First-principles data

SiH2(NHtBu)2 adsorbed on α-quartz SiO2(0001) with 9.7 geminal silanols per nm², coverage 0.70 per nm², intact
functional: RPBE-D3//r²SCAN+rVV10
remark: the same calculation in r2SCAN+rVV10 missed its lab check
electronic adsorption energy ΔE_ads, exothermic negative: -0.79 eV

MoOF4 adsorbed on Mo(110) precovered with 23.2 B per nm², 1.12 nm² cell
functional: rev-vdW-DF2
Bader charge on the adsorbate (net): -0.12 e
work function change upon adsorption, ΔΦ: 0.20 eV
wavenumber of the stiffest harmonic adsorbate mode: 1033 cm⁻¹

Al-terminated (001) surface of θ-CuAl2 with one first-layer Al atom replaced by Si
functional: r²SCAN+rVV10 on rescaled rev-vdW-DF2 geometries
remark: the same calculation in rev-vdW-DF2 missed its lab check on pure metals
E_sub (Si replacing Al, solid Si and Al as references): 0.28 eV
seg. energy (ref. like site at depth 4.7 Å, negative favors this site): -0.31 eV

oxidative addition reaction Co(CO)2(NO) + Si2H6 → Co(SiH3)2(CO)2(NO) in the gas phase
functional: PW6B95-D3(BJ)//ωB97X-D3(BJ)
remark: the same calculation in ωB97M-V missed its lab check on activation energies; spin-contaminated
enthalpy of the singlet transition state for step 2 of 2 relative to the separated reactants at 298 K: -9.9 kJ/mol